| Crystal | Space group | Theory | Mean distance from the Mg site to its 4 nearest neighbours [Å] |
|---|---|---|---|
| Rb2SnMg2Te4 | No. 12 | r²SCAN | 2.820 |
| Cu2MgIn2Se5 | No. 8 | r²SCAN | 2.573 |